Calculated properties

[PET-OMAD-S (machine-learned potential)] TiSi (No. 123), on the lattice of TiAl: frequency of the lowest Γ-point optical mode (negative values denote imaginary frequencies) = 176.8 cm-1